- monoclinic hafnium(IV) oxide (P21/c), rhodium interstitial defect (Rh_i), M_tot = 1 μ_B at q = +2, M_tot = 0 μ_B at q = +1: HISS (remark: such values missed their lab check) PL band width W(0 K) for electron capture by the +2 state 0.52 eV